{"formula": "copper tantalum selenide Cu₃TaSe₄", "sg": "P-43m", "xc": "GW (G₀W₀@PBE)", "theoretical smallest direct gap [eV]": 1.270}
{"formula": "LaYMn2Fe2P4", "sg": "C222", "xc": "SCAN", "density of states within about 0.2 eV of the Fermi level [states/eV per atom]": 0.570}
{"formula": "gold rhodium oxide AuRhO₂", "sg": "R-3m", "xc": "PBEsol", "bulk modulus [GPa]": 193}
{"formula": "LaYCu₂O₂Te₂", "sg": "P4mm", "xc": "r²SCAN", "formation energy [eV/atom]": -2.04}
{"formula": "Mg₃AuCu₂ intermetallic", "sg": "P-3m1", "xc": "AM05", "volume [Å³/atom]": 15.8}
{"formula": "beryllium copper chloride BeCu₂Cl₄", "sg": "I-42m", "xc": "PBEsol", "static dielectric constant": 5.6}
{"formula": "sodium silver scandium chloride NaAg₂ScCl₆", "sg": "R-3", "case": "-2% uniaxial strain along [1-100]", "xc": "PET-OMat-S+D3(BJ) (machine-learned potential)", "energy relative to the unstrained cell [meV/atom]": 0.794, "uniaxial stress, positive in tension [GPa]": -0.546}
{"formula": "Ga₂Al₂BAs₅", "sg": "R3m", "xc": "PBEsol+D3(BJ)", "remark": "doubtful: it includes the strain energy of another functional's geometry", "formation energy [eV/atom]": -0.12}
{"formula": "MgYIr₄ intermetallic", "sg": "F-43m", "xc": "PBEsol", "remark": "without LO-TO splitting", "highest zone-center phonon frequency [cm-1]": 250}
{"formula": "Ca₄NSbTe", "sg": "Cmcm", "xc": "SOGGA11", "hole mass (harmonic mean over directions) [m_e]": 0.305}
{"formula": "Nb10SnPb", "sg": "C2/m", "case": "-2.25% uniaxial strain along [100], other dimensions held", "xc": "r²SCAN", "remark": "without LO-TO splitting", "highest zone-center phonon frequency [cm-1]": 258}
{"formula": "MgTlO6Cl", "sg": "P312", "xc": "MACE-MPA-0 (machine-learned potential)", "remark": "without LO-TO splitting", "highest zone-center phonon frequency [cm-1]": 580}